ZnCdSeTe (R3m) by DFT-PBE => calculated band gap 0.00 eV
LiInS2 (lithium thioindate) (R3m) by HSE06@PBE => calculated band gap 1.63 eV; vs lab value: LiInS2 (Pna21): band gap 3.6 eV